DFT results

## Lu2MgS4 thiospinel
r2SCAN0 results
calculated electronic band gap: 3.9 eV

## Ru2Si (013) (Pnma)
r2SCAN+rVV10 results
work function φ: 4.9 eV

## TlYS2 (R-3m)
r2SCAN meta-GGA results
magnetic moment per atom: 0.0 μB/atom

## SrIrO4 (C2/c)
r2SCAN meta-GGA results
E_form: -1.6 eV per atom

## Ba2Nb5O9 (P4/mmm)
r2SCAN meta-GGA results
modulus of rigidity (G): 116 GPa
Young's modulus: 289 GPa

## Sr2PtZnGa2 (Cm), non-spin-polarized
r2SCAN meta-GGA results
E_form: -0.6 eV per atom

## HgCd3Se4 (P-43m)
r2SCAN+rVV10 results
crystallographic density Dx: 6.21 g/cc
formation energy ΔEcp relative to the most competing phases: 9 meV atom⁻¹
cohesive energy: 2.54 eV per atom

## Rh5Pt2 (I4/mmm)
r2SCAN meta-GGA results
average volume per atom: 14 Å^3/atom

## Fe6BP (C2)
r2SCAN meta-GGA results
average volume per atom: 11 Å^3/atom

## Rh5Pt4 (301) (I4/mmm)
r2SCAN meta-GGA results
work function φ: 5.3 eV

## Ti3Zn2Al2 (Cmmm)
r2SCAN meta-GGA results
remark: the magnetic order is undecided
largest atomic magnetic moment: 0.71 μB
magnetization: 0.00 T
magnitude of the spin polarisation P at the Fermi energy: 0.00 %
lowest energy among non-FM spin configurations, referenced to FM: -4 meV per magnetic atom

## BaNi8P4 (I4/m)
r2SCAN meta-GGA results
E_form: -0.7 eV per atom

## Ba2MnZn2As2O2 (102) (I4/mmm)
r2SCAN meta-GGA results
work function φ: 2.3 eV

## Hf2ZrN4 (Cmcm)
r2SCAN meta-GGA results
r2SCAN electronic dielectric constant: 10.78

## LaYV2O8 (I-4m2)
HSE06 hybrid DFT results
calculated lowest direct bandgap: 4.64 eV
crystallographic density Dx: 4.46 g/cc
formation energy ΔEcp relative to the most competing phases: 18 meV atom⁻¹

## AgZnGaSe3 (Cm), bands: hse06, direction: fastest, kelvin: 300, field: 100, length: 50, height: 0.56
ensemble Monte Carlo (on r2SCAN's valleys corrected by HSE06, with an input set by hand) results
remark: with an input chosen by hand
electron vd,max: 1.79 10⁷ cm/s
field E at which electron vd reaches 90% of v_max: 13 kV/cm
electron peak-velocity field: 18 kV/cm
relative decrease in electron velocity between the peak-velocity field and twice that field: 27 %
electron drift velocity at 100 kV/cm: 0.97 10⁷ cm/s
average carrier energy for electrons under a 100 kV/cm applied field: 0.844 eV

## Th(TeO3)2 (P21/c), temperature: 300
Boltzmann equation in the hybrid HSE06 results
average lattice thermal conductivity at 300 K from the Boltzmann transport equation (HSE06): 1.58 W/m-K
κL along the lowest-κ direction at 300 K (HSE06, BTE): 1.26 W/m-K
lattice thermal conductivity anisotropy ratio κ_max/κ_min at 300 K (BTE, HSE06): 1.45
average phonon linewidth as a percentage of frequency at 300 K from a BTE calculation at the HSE06 level: 2.80 %
relative coherence contribution to the lattice thermal conductivity at 300 K (BTE, HSE06): 18.77 %

## PbSc2Te4 (110) (I41/amd)
r2SCAN+rVV10 results
remark: may be polar
surface energy per unit area: 0.5 J m⁻²

## Al2GeTe (I-42d)
r2SCAN+rVV10, at 300 K with vibrations results
V(300 K) from r2SCAN with phonon contributions: 26.70 Å^3/atom

## Sr2Pt4As3 (I-4m2)
r2SCAN meta-GGA results
E_form: -0.9 eV per atom

## Ca3CdO4 (Imm2)
HSE06 hybrid DFT results
calculated electronic band gap: 3.4 eV

## Ca2SnO4 (Pbam), temperature: 300, mass of: Sn, mass: 40.0
Boltzmann equation in r2SCAN, with Sn's mass set to 40 results
share of κ_lat due to interband phonon tunnelling at 300 K (r2SCAN, Boltzmann equation, mass substitution on one element): 3.64 %
4-phonon to total scattering rate ratio τ_4ph⁻¹/τ_tot⁻¹ for heat-carrying modes with one element's mass rescaled (phonon BTE, r2SCAN, 300 K): 7.1 %
phonon MFP at 50% κL accumulation at 300 K from the r2SCAN BTE with the atomic mass of one element modified: 24.7 nm
κL along a at 300 K (BTE, r2SCAN, one element's mass modified): 9.37 W/m-K
κl,b (300 K, BTE, r2SCAN, mass substitution on one element): 9.43 W/m-K
phonon thermal conductivity in the c direction at 300 K from the BTE with r2SCAN force constants and one element assigned a different mass: 17.27 W/m-K

## Ti3NbN4 (Pm-3m)
r2SCAN meta-GGA results
E_form: -1.7 eV per atom

## La(CN2)F (Cmcm)
r2SCAN's bands fitted to HSE06's (with spin-orbit coupling) results
Eg used (HSE06+SOC): 3.96 eV